DFT results

clean (0001) facet of Ru, reaction Ru(acac)2(CO)2 → Ru(acac)2(CO)* + CO* (Ru(acac)2(CO)2 = bis(acetylacetonato)dicarbonylruthenium) at a full inhibitor layer of aniline (bound by aniline → C6H6N* + ½ H2; 1.9 per nm²), less one molecule per cell,, 1.57 nm² periodic slab model by r²SCAN+rVV10 -> shorter reacting Ru-C distance at the transition state 1.90 Å, longer forming-or-breaking Ru-C distance at the TS 2.47 Å
bare Cu(111), reaction Ru(tmm)(CO)3 → Ru(tmm)(CO)2* + CO* (Ru(tmm)(CO)3 = tricarbonyl(trimethylenemethane)ruthenium) at a full inhibitor layer of iodoethane (bound by EtI → C2H5* + I*; 2.7 per nm²), less one molecule per cell,, 1.48 nm² cell by r²SCAN+rVV10 (remark: the inhibitors move aside, over an unknown barrier) -> reacting Ru-C distance at the transition state 2.45 Å, reacting C-Cu distance at the transition state 1.88 Å